orthorhombic TiPt₃ [Pmmn, orthorhombic]; DFT (PBEsol); formation energy per atom: -0.85 eV per atom
orthorhombic ordered YSi₀.₅Ge₀.₅ [Amm2, orthorhombic]; optB86b-vdW; formation energy per atom: -0.92 eV per atom